r²SCAN run on Ta4W3 [I4/mmm] finished: electrons per atom (filled shells, Ta 5d) = 4.0, band centre from the Fermi level (filled shells, Ta 5d) = -1.96 eV, electrons per atom (filled shells, W 5d) = 5.0, band centre from the Fermi level (filled shells, W 5d) = -2.23 eV
r²SCAN run on HfRh3Ga2 [P-3m1] finished: nearest neighbours (Rh–Ga) = 2.53 Å, nearest neighbours (Hf–Rh) = 2.69 Å
r²SCAN run on Y4Ga2Te [I-42d] finished: theoretical band gap = 0.00 eV
r²SCAN+rVV10 run on RbInP2S7 [C2] finished: nearest neighbours (P–S) = 2.01 Å, nearest neighbours (In–S) = 2.60 Å, nearest neighbours (Rb–S) = 3.43 Å
r²SCAN+rVV10 run on K3BiTe3 [P2_13] finished: nearest neighbours (Bi–Te) = 2.90 Å, nearest neighbours (K–Te) = 3.46 Å
r²SCAN run on HfZrSn4 [Amm2] finished: elastic constant (C44) = 45.7 GPa, elastic constant (C55) = 52.4 GPa, elastic constant (C66) = 75.4 GPa
r²SCAN run on Ba2CrN3 [Cmce] finished: nearest neighbours (Cr–N) = 1.74 Å, nearest neighbours (Ba–N) = 2.79 Å
r²SCAN run on Zr4CuC2N [R-3m] finished: elastic constant (C11) = 367 GPa, elastic constant (C12) = 91.5 GPa, elastic constant (C13) = 123 GPa, elastic constant (C33) = 247 GPa, elastic constant (C44) = 115 GPa, elastic constant (C14) = -22.6 GPa
r²SCAN+rVV10 run on SrInSnBi [Pmmm] finished: bulk modulus = 43 GPa
HSE06 run on Mg2FeTaO6 [R3] finished: theoretical band gap = 4.01 eV
r²SCAN run on Nb3Fe5B2 [P4/mbm] finished: magnetisation = 0.041 T, spin polarisation at Fermi level = 9 %
r²SCAN run on Mg2Pd3Sb [P-3m1] finished: shear modulus = 36.4 GPa, Young's modulus = 98.7 GPa, Poisson ratio = 0.36, density = 8.18 g/cm³, hydrostatic bulk modulus = 115 GPa, universal anisotropy index = 2.6
r²SCAN+rVV10 run on RbK3Np2Te6 [C2/m] finished: hole mass (along b) = 0.51 m_e, hole mass (along c) = 3.1 m_e
r²SCAN run on SrBi(BF4)F6 [P2_1/c] finished: quadrupole coupling size (Bi) = 109 MHz, highest NQR line (Bi) = 18.2 MHz, field gradient Vzz (B) = -0.088 ×10²¹ V/m², field gradient's asymmetry (B) = 0.96, quadrupole coupling size (B) = 0.087 MHz, highest NQR line (B) = 0.050 MHz
r²SCAN run on Hf3Ti2In4 [C2/m] finished: states at the Fermi level = 0.50 per eV per atom
r²SCAN run on Ti2AsN [R3m] finished: reflectance (450 nm) = 49 %, reflectance (550 nm) = 50 %, reflectance (633 nm) = 53 %, reflectance (650 nm) = 53 %